First-principles data

Within GGA-PBEsol, Ba2Mg4Ni2ZnCd (P4mm) is found to have a formation energy of -0.07 eV/atom.
CdSr2IrO5 (Immm) was studied in vdW-DF2, where its formation energy equals -1.92 eV/atom.
SrSn2 (C2/m) was studied in r²SCAN, where its formation energy equals -0.59 eV/atom.
Within GGA-PBEsol, Sr3In2Ge4 (C2/m) is found to have a formation energy of -0.49 eV/atom.